First-principles data

With r2SCAN meta-GGA, we obtain for As replacing Si at the CoSi₂(111)/Ta(110) coincidence interface (Si-terminated CoSi₂, bcc Ta) (1.22 nm² of interface per solute atom, supercell with 5:8 surface cells, rotation angle 24.7°, in-plane strains in Ta of 0.5% and -1.5%) (remark: not checked against measurements; an idealized interface, with no sites tried inside the Ta; the conductor would break within itself first) a free-surface segregation energy from a substitutional site in bulk CoSi2 (negative if bound) (solute on the CoSi2 fracture surface) of -1.51 eV.

Calculations on substitutional C at a Si site of the coincidence interface joining Si-terminated CoSi₂(111) to N-terminated wurtzite AlN(0001̄) (1.10 nm² of interface per solute atom, surface cell ratio 9:13, relative rotation 13.9°, residual AlN strain 0.7% / 0.7%) with r2SCAN meta-GGA (remark: not checked against measurements; an idealized interface, with no sites tried inside the AlN; may depend strongly on the coverage; the conductor would break within itself first; includes a transfer of charge that parted faces wouldn't have) yield a free-surface segregation energy from a substitutional site in bulk CoSi2 (negative if bound) (solute on the AlN fracture surface) of -2.97 eV.